First-principles data

| Formula | Space group | Functional | Remark | Formation energy per atom [eV/atom] |
|---|---|---|---|---|
| Ba2Mg2Au2SiGe3 | C2 | DFT-LDA | doubtful: it includes the strain energy of another functional's geometry | -0.58 |
| triclinic CuAg3Hg2Si2S8 | P1 | r²SCAN | - | -0.44 |
| orthorhombic Hf3CoGe2 | Pnma | HSE | doubtful: it includes the strain energy of another functional's geometry | -0.59 |
| SnGe14Si | P3m1 | r2SCAN-L | doubtful: it includes the strain energy of another functional's geometry | 0.03 |